- InGaZnO4 (amorphous, quench rate = 3 K/ps), 13 non-hydroxyl O atoms (those within 4 Å of the defect) at interstitial H (charge +1; as a hydroxyl; nearest metals Zn at 2.3 Å, Ga at 2.4 Å, Zn at 2.4 Å, In at 2.6 Å and Zn at 2.7 Å): DFT-r2SCAN (remark: not checked against measurements; a learned potential made the glass; without the cell's charged background, about 0.2 eV higher per unit of positive charge) mean initial-state O 1s binding-energy shift (relative to the same atoms without the defect) 0.11 eV
- amorphous oxide of In and Zn in the atomic ratio 5:1, 11 O atoms (those within 4 Å of the defect) at interstitial H (charge -1; as H on metal; nearest metals In at 1.8 Å, In at 2.6 Å, In at 2.7 Å, In at 3.0 Å and In at 3.1 Å): DFT-r2SCAN (remark: not checked against measurements; a learned potential made the glass; usually not the lowest form at this charge; without the cell's charged background, about 0.2 eV higher per unit of positive charge) mean initial-state O 1s binding-energy shift (relative to the same atoms without the defect) -0.13 eV
- amorphous In-Ga-Zn oxide (In:Ga:Zn = 3:1:2), 13 O atoms (those within 4 Å of the defect) at an O vacancy holding one H (charge -1; as H on metal; the missing O was bonded to 3 In and 1 Zn; nearest metals Zn at 1.7 Å, In at 2.1 Å, In at 2.4 Å, In at 2.5 Å and In at 3.5 Å): DFT-r2SCAN (remark: not checked against measurements; a learned potential made the glass; it may ionize in a larger cell; metals trap two of the electrons, and in HSE06 such forms are almost never as stable as charge +1; without the cell's charged background, about 0.2 eV higher per unit of positive charge) mean initial-state O 1s binding-energy shift (relative to the same atoms without the defect) -0.10 eV
- amorphous In-Ga-Zn-O (In:Ga:Zn = 4:2:3), 13 non-hydroxyl O atoms (those within 4 Å of the defect) at interstitial H (charge -1; as a hydroxyl; nearest metals Zn at 2.3 Å, Ga at 2.5 Å, Zn at 2.6 Å, In at 2.8 Å and Zn at 2.9 Å): DFT-r2SCAN (remark: not checked against measurements; a learned potential made the glass; it may ionize in a larger cell; metals trap two of the electrons, and in HSE06 such forms are almost never as stable as charge +1; includes a lasting rearrangement of the glass; without the cell's charged background, about 0.2 eV higher per unit of positive charge) mean initial-state O 1s binding-energy shift (relative to the same atoms without the defect) -0.08 eV
- amorphous oxide of Ga and Zn in the atomic ratio 2:1, 11 O atoms (those within 4 Å of the defect) at an O vacancy (charge +2; the missing O was bonded to 3 Ga; nearest metals Ga at 2.4 Å, Ga at 2.5 Å, Ga at 2.6 Å, Ga at 2.8 Å and Zn at 3.0 Å): DFT-r2SCAN (remark: not checked against measurements; a learned potential made the glass; includes a lasting rearrangement of the glass; without the cell's charged background, about 0.2 eV higher per unit of positive charge) mean initial-state O 1s binding-energy shift (relative to the same atoms without the defect) 0.08 eV